First-principles data

compound & symmetry & measured & theory & result \\
\hline
VFeO$_{3}$ & R3c, no. 161 & VFeO3 (phase not stated): saturation moment per atom 0.03 μB (4.2 K, at 11 kG, weak net moment, vibrating coil magnetometer) & r2SCAN+U & largest atomic magnetic moment 3.86 Bohr magnetons; saturation magnetic polarisation J$_{s}$ 0.00 T; E(lowest non-FM order) − E(FM) -165.3 meV per magnetic atom \\
blossite (V$_{2}$Cu$_{2}$O$_{7}$) & - & - & r2SCAN & E$_{f}$ -1.88 eV atom⁻¹ \\